NaCl-type lanthanum monoselenide, (001) face, 18.3 Å film; GGA-PBEsol (remark: doubtful: it includes the strain energy of another functional's geometry); specific surface energy: 0.59 J m⁻²
zinc telluride, slab model of the (10-10) surface, about 7 Å thick; GGA-PBE; ionization potential (IP): 5.16 eV
TeO2, (001) film, about 9 Å thick, with Si for the outermost Te; GGA-PBE; electron affinity (EA): 3.85 eV
Hf3ZrS8 (P-3m1), tantalum atom occupying a hafnium lattice site (site 1 of 2), 1 in 9; HSE; calculated HOMO-LUMO energy gap ΔE_HL: 0.000 eV